{"compound": "monoclinic HfO2", "space_group": "No. 14", "system": "hafnium-site silicon (SiHf), net spin 1 μB at charge -1 and 0 μB at charge -2", "method": "HSE06 hybrid DFT", "remark": "such values missed their lab check", "energy released on relaxing charge state -1 from the equilibrium geometry of charge state -2 to its own [eV]": 1.25, "Huang–Rhys factor on the q = -1 potential energy surface, starting from the q = -2 structure": 24, "effective mode energy in charge state -1, one-dimensional -1/-2 configuration coordinate [meV]": 47, "energy released on relaxing charge state -2 from the equilibrium geometry of charge state -1 to its own [eV]": 1.05, "Huang–Rhys factor on the q = -2 potential energy surface, starting from the q = -1 structure": 21, "effective mode energy in charge state -2, one-dimensional -1/-2 configuration coordinate [meV]": 42}